Calculated properties

gas-phase reaction Bi(OEt)3 → Bi(OEt)2 + OEt
functional: a collision-limit estimate on r2SCAN-D4//PBE0-D3(BJ)
remark: not checked against measurements
common logarithm of an upper bound on the high-pressure-limit rate constant in s⁻¹ at 200 °C: -8.3
common logarithm of an upper bound on the high-pressure-limit rate constant in s⁻¹ at 300 °C: -3.4
common logarithm of an upper bound on the high-pressure-limit rate constant in s⁻¹ at 400 °C: 0.0

α-quartz SiO2 in P3221, C on O's site next to Mg on Si's site, charge -1, spin 1/2, about C1 symmetry, nucleus: C with 1 O at 1.40 Å, 1 Si at 1.79 Å and 1 Mg at 2.06 Å, part of the defect and with the most spin
functional: HSE06
A(¹³C) principal value (smallest in magnitude): 13.5 MHz
¹³C hyperfine principal value A2 (intermediate in magnitude): 18.8 MHz
largest-magnitude principal value of the ¹³C hyperfine tensor: 222 MHz
core-polarization contribution to the ¹³C isotropic hyperfine coupling constant: -77.2 MHz

AlN(0001) with three NH2 and one NH3 per four surface Al atoms, reaction N-H* + butanal → N-(butanal·H)*, 1.00 nm² cell
functional: rev-vdW-DF2//r2SCAN+rVV10
remark: r2SCAN+rVV10 missed its lab check on barriers; a lower, reacted state exists; the polar slab has an unscreened field
surface reaction barrier starting from the adsorbed state: 0.68 eV

β-Si3N4(0001) surface terminated with 6.0 F and 6.0 NH per nm², ligand transfer F* + HCl → Cl* + HF, which hands Cl to a top Si atom (originally bonded to 3 N and 1 F), 1.50 nm² cell
functional: transition-state theory on HSE06-D3(BJ)//r2SCAN+rVV10
remark: r2SCAN+rVV10 missed its lab check on barriers
log10 of the reaction rate per free site (s⁻¹) from the gas at 1 Torr and 150 °C: -20.7
log10 of the reaction rate per free site (s⁻¹) from the gas at 1 Torr and 250 °C: -16.3
log10 of the reaction rate per free site (s⁻¹) from the gas at 1 Torr and 350 °C: -13.2
log10 of the rate constant (s⁻¹) from the adsorbed state at 150 °C: -14.3
log10 of the rate constant (s⁻¹) from the adsorbed state at 250 °C: -9.4
log10 of the rate constant (s⁻¹) from the adsorbed state at 350 °C: -6.1

amorphous Al2O3 with 7.2 OH/nm², (cyclopentadienyl)indium adsorbed, 1.11 nm² cell, gas at 10 Pa
functional: transition-state theory on r2SCAN+rVV10
remark: not checked against measurements; one patch of a glass that a learned potential made; the adsorbed molecule has a nearly broken bond; the slab has a lower form
log10 of the equilibrium fractional coverage of the molecular (non-dissociated) precursor state at 250 °C, ignoring its reactions: -4.1

amorphous In-Ga oxide (In:Ga = 1:2), O atom (neighbours In at 2.08 Å (which has 5 O), In at 2.13 Å (4 O), In at 2.23 Å (6 O); 3.17 Å from the defect) at an O vacancy (charge +1; the missing O was bonded to 1 In and 2 Ga; nearest metals Ga at 1.7 Å, In at 2.1 Å, Ga at 2.5 Å, In at 3.1 Å and Ga at 3.6 Å)
functional: r2SCAN
remark: not checked against measurements; a learned potential made the glass; this form is never the stable one in HSE06
isotropic component of the ¹⁷O hyperfine tensor: -21.6 MHz
smallest-magnitude principal value of the ¹⁷O hyperfine tensor: -12.4 MHz
principal ¹⁷O hyperfine coupling constant of intermediate magnitude: -12.6 MHz
¹⁷O hyperfine tensor eigenvalue of greatest magnitude: -39.8 MHz

H interstitial at the Σ5 (210)/[001] symmetric tilt GB in NiSi2 (fluorite structure), one solute atom per 1.30 nm²
functional: RPBE
remark: not checked against measurements; the cut leaves faces that lie above the crystal's plain ones
change in ideal work of separation per segregant atom, Rice-Wang thermodynamic model, segregant remaining at its as-fractured site (negative if embrittling): -0.36 eV

amorphous multicomponent oxide with In, Ga and Zn cations in a mole ratio of 10:1:1, mean spectrum of 8 random O atoms, defect-free, quenched sample 4, 1 eV broadening, energy scale calibrated to ZnO's measured peak
functional: LAK with a full core hole on r2SCAN geometries
remark: such values missed their lab check; a learned potential made the glass
E_onset (O K-edge, σ = 0.25 Mb): 531.18 eV
E_centroid (O K-edge XAS, 528–548 eV): 538.35 eV
X-ray absorption peak energy Ep (O K edge, 1st of 2 peaks): 532.9 eV
O K-edge photoabsorption peak location (no. 2 of 2): 538.1 eV

I adatom on a freestanding 2H-WS2 monolayer
functional: r2SCAN+rVV10
remark: not checked against measurements
binding energy of the free neutral atom to the sheet (positive if bound): 0.54 eV

NaTl-type CdLi in Fd-3m, r2SCAN structure
functional: PBEsol + Boltzmann transport with a constant mean free path
remark: not checked against measurements
transverse orbital magnetoresistance Δρ/ρ at Bλ = 100 T nm (averaged over three axes): 0.50 %
transverse orbital magnetoresistance Δρ/ρ at Bλ = 1000 T nm (averaged over three axes): 19 %
longitudinal orbital magnetoresistance Δρ/ρ at Bℓ = 100 T nm, averaged over three axes: 0.33 %
longitudinal orbital magnetoresistance Δρ/ρ at Bℓ = 1000 T nm, averaged over three axes: 10 %

dipolar dissociation (DD) channel e⁻ + PF3 → F⁻ + [PF2]⁺ + e⁻ (gas phase)
functional: PBE0-D3(BJ)//ωB97X-D3(BJ)
remark: not checked against measurements
thermochemical threshold at 0 K: 11.23 eV

reaction HCOCl(g) → HCO(g) + Cl(g)
functional: PBE0-D3(BJ)//ωB97X-D3(BJ)
remark: not checked against measurements
bond dissociation energy (BDE) at 0 K: 3.59 eV